With HSE, we obtain for Au on the Ni site in HfPdNiAl in P63mc, No. 186 (1 in 8) an electronic DOS in a window of about ±0.4 eV centered on the Fermi energy of 0.386 states/eV per atom. Calculations on a Ta5Mo(10-10) slab in P-3m1, No. 164 (15.9 Å film) with r²SCAN yield a theoretical electronic band gap of 0.00 eV.